1. CuAsO4 (I-4): DFT (r2SCAN) electron effective mass m* 3.12 m_0
2. MnLaSbO6 (P312): DFT (LDA) electron effective mass m* 1.12 m_0
3. MgZnGeO4 (Imma): DFT-PBEsol electron effective mass m* 0.27 m_0
4. ZrCaO3 (R-3): hybrid DFT (HSE06) electron effective mass m* 1.90 m_0
5. Zn2SiGePAs3 (P1): WC (remark: doubtful) electron effective mass m* 0.16 m_0
6. ZrHfSr2O6 (Pm): DFT-PBEsol electron effective mass m* 0.54 m_0
7. PbSrTeO6 (P312): mBJ electron effective mass m* 0.66 m_0
8. MgHgF4 (P4/mmm): DFT-PBEsol electron effective mass m* 0.41 m_0
9. ThAg2Br6 (P-31m): optB88-vdW electron effective mass m* 0.36 m_0
10. AuBa2P (R-3m): DFT (r2SCAN) electron effective mass m* 0.32 m_0
11. SbAsO4 (I41/a): DFT (LDA) electron effective mass m* 0.62 m_0
12. AlGa5PAs5 (P3m1): HLE17 electron effective mass m* 0.07 m_0
13. Ag3H2F (I4/mmm): DFT (r2SCAN) (remark: doubtful) electron effective mass m* 0.22 m_0
14. ZrBi2MgO6 (R-3): DFT-PBEsol electron effective mass m* 0.50 m_0
15. PbSnSi2O8 (P2/m): SOGGA electron effective mass m* 0.23 m_0
16. InCuHfSe3 (Cmcm): DFT (r2SCAN) electron effective mass m* 0.48 m_0
17. SnHg3ZnS5 (R3m): hybrid DFT (HSE06) electron effective mass m* 0.14 m_0
18. TlCs2Cl5 (I4mm): HLE16 electron effective mass m* 1.18 m_0
19. Zn2PbCs2Se3S (Cm): DFT (r2SCAN) electron effective mass m* 0.49 m_0
20. GaLuO3 (R-3c): DFT-PBEsol electron effective mass m* 0.37 m_0
21. BiSb3S4Se2 (Cm): DFT (LDA) electron effective mass m* 0.24 m_0
22. Co2AgBO4 (I-42m): TASK (remark: not the ground state) electron effective mass m* 0.38 m_0
23. Li2RbCsSe2 (P4mm): DFT (r2SCAN) electron effective mass m* 0.30 m_0
24. GaAlNa2S4 (I-4): DFT (r2SCAN) electron effective mass m* 0.32 m_0